Computed values

BiInS2 (space group P2_1/m), (010) surface by r²SCAN -> ionisation energy 4.8 eV
ZnInAsSe (space group R3m), (11-20) surface by r²SCAN -> ionisation energy 5.4 eV
ZrF4 (space group I4/mmm), (213) surface by r2SCAN+rVV10 -> ionisation energy 10.0 eV
MgFeGaO4 (space group Imma), (110) surface by r2SCAN+U -> ionisation energy 5.7 eV